Simulation summary

| Formula | Space group | Theory | Remark | Excess enthalpy over a mechanical mixture of P6/mmm HfB2 and P6/mmm ScB2 [meV atom⁻¹] |
|---|---|---|---|---|
| HfScB4 | Pmmm | DFT (LDA) | doubtful: it includes the strain energy of another functional's geometry | -19.17 |